Computed values

With DFT-r2SCAN, we obtain for a random alloy of TaIr0.75Co2.25 [Pm-3m] an alloy formation energy relative to the end members of 11.8 meV/atom, an alloy interaction parameter of 0.084 eV per shared site, a net magnetic spin moment μ_spin of 0.44 μB/atom, a density of 14.85 g/cm³ and a volume in excess of the Vegard's law prediction of 2.0 %. Calculations on the (100) face of Heusler SnCuRh₂ (top layer half a layer of CuSn, then 2 Rh) with DFT-r2SCAN yield a surface formation energy of 2.2 J m-2. Calculations on a missing Ca atom (v_Ca) in Ca₇LiGe₃H₃ [Pnma] (8d (0.09, 0.11, 0.94), at the defect's most favourable chemical potentials) with r2SCAN with HSE06 band edges (remark: further charges may be stable) yield an E_form (EF at midgap) of 1.08 eV. With DFT-r2SCAN, we obtain for a dilute Se solute in C49 HfSi2 [Cmcm] (remark: it replaces Si; with a chemical potential of 0.0 eV for the replaced atom) a solution enthalpy referenced to the pure solute element of 0.77 eV. With DFT-HSE06, we obtain for a statistically disordered mixed crystal of Sr₂V₀.₄₆₇Ir₀.₅₃₃O₄ [I4/mmm] (remark: One of its two starts of the spins gave no result, and may have been far lower, so its energies are only upper limits) a calculated VBM–CBM gap of 0.6 eV. With r2SCAN+rVV10, we obtain for a neutral missing Te atom (v_Te) in ZnHg₄Te₅ [R3m] (3a site (0, 0, 0.95), Te-rich conditions) (remark: ends as Hg on Te's site beside a vacancy of Hg) a formation energy of 1.2 eV. Calculations on the (100) surface of PbSe2 [Pa-3] (ending in Se over Pb, from the bulk band edges) with r2SCAN+rVV10 yield an ionization potential (IP) of 4.2 eV. With DFT-r2SCAN, we obtain for the (010) face of Cu₃POSe₃ [Cm] (top layer Cu, then Se, from the bulk band edges) an electron affinity χ of 4.8 eV. With DFT-r2SCAN, we obtain for a dilute vanadium substitutional on Ti in rock salt titanium mononitride [Fm3̄m] (remark: with a chemical potential of -2.86 eV for the replaced atom) a solution enthalpy referenced to the pure solute element of -1.52 eV. With DFT-r2SCAN, we obtain for calcium metaborate(II) a formation energy of -2.9 eV/atom. As measured, CaB2O4 (Pbcn) has a formation enthalpy of -2031 kJ/mol (298 K). Calculations on a missing O atom (v_O) in NASICON-type RbSn₂P₃O₁₂ (18f site at (0.03, 0.83, 0.1), most favorable growth conditions for the defect) with r2SCAN with HSE06 band edges yield a charge-state +2 formation energy (EF at the VB maximum) of -4.36 eV, a charge-state +1 formation energy (EF at the VB maximum) of -0.88 eV, a charge-state 0 formation energy (EF at the VB maximum) of 1.46 eV, a charge-state -1 formation energy (EF at the VB maximum) of 6.58 eV and a charge-state -2 formation energy (EF at the VB maximum) of 11.77 eV. With r2SCAN+rVV10, we obtain for PdMo6Te6 [C2] an E_exf of 22.4 meV/Å^2, an exfoliation energy per atom of 69 meV/atom, a Fermi-level DOS of the isolated layer of 0.45 per eV per atom, a Φ_monolayer of 4.92 eV and a vertical distance between the top and bottom atoms of a layer of 6.41 Å. With DD-RSH-CAM, we obtain for a missing S atom (v_S) in lithium orthothioborate [Pnma] a (2+/+) double donor level above the valence band of 2.46 eV, a (2+/+) double donor level below the conduction band of 2.99 eV, a (+/0) donor level above the valence band of 2.51 eV, a (+/0) donor level below the conduction band of 2.94 eV, a (0/-) acceptor level above the valence band of 5.02 eV and a (0/-) acceptor level below the conduction band of 0.44 eV. Calculations on the (101) surface of PrPS4 [I41/acd] (ending in 3 S over 2 S, from the bulk band edges) with DFT-HSE06 (remark: 4f levels left out) yield an ionization potential (IP) of 6.6 eV. With DFT-r2SCAN, we obtain for a neutral Sn vacancy in PdSn3 [Cmce] (site 8f at 0 0.16 0.34, Sn-rich) an energy of formation with atoms fixed at their unrelaxed positions of 1.01 eV and a ΔM_net of 0.0 Bohr magnetons. Calculations on the (110) face of CdAg₂SiTeS₃ [Cm] (top layer half a layer of Te, then Ag, from the bulk band edges) with DFT-r2SCAN yield an electron affinity χ of 4.8 eV.